Simulation summary

[HISS] C-site Si near the boundary between SiO₂ and polar-face 4H-SiC, 5.8 Å from interface 2 toward the 4H-SiC bulk, C face (0001̄) of 4H-SiC in contact with SiO₂, Si-coordinated site, CN = 4 (remark: one site in one model; the same calculation in HSE06 missed its lab check): position of the +1/0 charge transition level relative to the valence-band maximum of 4H-SiC = 0.46 eV